{"compound": "Ta2NbW2Si4", "space_group": "C2/m", "method": "PET-OMAD-S (machine-learned potential)", "remark": "without LO-TO splitting", "highest-frequency Γ mode without LO–TO splitting [cm-1]": 454}
{"compound": "tetragonal Na₂TcFCl₅", "space_group": "I4mm, #107", "method": "DFT (PBEsol)", "remark": "without LO-TO splitting", "highest-frequency Γ mode without LO–TO splitting [cm-1]": 562}